DFT results

| crystal | symmetry | theory | transverse speed of sound in a polycrystal [km/s] | elastic Debye temperature [K] |
|---|---|---|---|---|
| Mg2CdZnSe3S | Cm, no. 8 | PET-OMAD-S (machine-learned potential) | 2.000 | 230.0 |
| zinc hafnium oxide (Zn2HfO4) | C2/m, no. 12 | PBEsol | 2.522 | 360.5 |